Crystal  Case  Functional  Remark  Frozen-atom removal energy (to take neutral SiH far away with every atom frozen) [eV]
Si(111), with one H on each top Si atom, then modified (added H: 1.7 per nm²)  recoil ejection of SiH from the surface, SiH group with 3 Si–Si bonds to the solid and its Si at 1.50 Å below the outermost atom, launched as a whole along the outward normal, 1.15 nm² surface cell, T = 0 K  HSE06 on r²SCAN geometries  the same calculation in r2SCAN missed its lab check on differences between elements' cohesive energies  7.42